First-principles data

At the DFT-r2SCAN level, tetragonal Pt2PdMgB (space group P4/mmm) (remark: elastically unstable) shows a mass density of 12.1 g/cm^3.
At the DFT-r2SCAN level, orthorhombic SrAu2S4O16 (space group Fddd) shows a mass density of 3.86 g/cm^3.
At the DFT-r2SCAN level, La4IrPd (space group P21/m) (remark: elastically unstable) shows a mass density of 7.92 g/cm^3.
At the r2SCAN+rVV10 level, orthorhombic CoCs2Se2 (space group Ibam) shows a mass density of 4.68 g/cm^3.
At the DFT-r2SCAN level, orthorhombic Ga5Ru2La (space group Immm) shows a mass density of 7.83 g/cm^3.
At the DFT-r2SCAN level, monoclinic ZnMg3Sr (space group P21/m) (remark: elastically unstable) shows a mass density of 2.90 g/cm^3.
According to DFT-r2SCAN, orthorhombic Ti2Mg2BaO7 (space group Imm2) has a mass density of 4.75 g/cm^3.
According to r2SCAN+rVV10, BaAg2CrSe4 (space group I222) has a mass density of 5.80 g/cm^3.
At the DFT-r2SCAN level, Mo3S3I (space group R-3) shows a mass density of 5.80 g/cm^3.
According to DFT-r2SCAN, Zr3Pd4Zn2 (space group C2/m) (remark: elastically unstable) has a mass density of 8.82 g/cm^3.
According to DFT-r2SCAN, tetragonal CuBi2AgO2S2 (space group P-4m2) has a mass density of 8.37 g/cm^3.
According to DFT-r2SCAN, La5Zn4 (space group C2/m) has a mass density of 6.11 g/cm^3.